According to r2SCAN meta-GGA, Ca substituting for In in D019 Ti3In (P63/mmc) (1 in 6) has a D(E) averaged from about 0.4 eV below to about 0.4 eV above EF of 1.163 states/eV per atom. At the DFT (PBEsol) level, Cu11Al(10-10) surface (P-62m) (7.6 Å thick layer) (remark: doubtful) shows a D(E) averaged from about 0.2 eV below to about 0.2 eV above EF of 0.402 states/eV per atom. At the r2SCAN+D3(BJ) level, Ga4NPAs2(100) surface (I-42m) (13.3 Å thick layer) shows a theoretical smallest direct gap of 0.460 eV. According to HISS, HfNi2Si2 (P4/nmm) has a D(E) averaged from about 0.2 eV below to about 0.2 eV above EF of 0.277 states/eV per atom.